Simulation summary

r2SCAN+rVV10 gives BaPbZr2O6 [#146] (remark: doubtful: it includes the strain energy of another functional's geometry) a ΔE_mix vs. R-3 PbZrO3 and R-3 BaZrO3 of -7.169 meV atom⁻¹.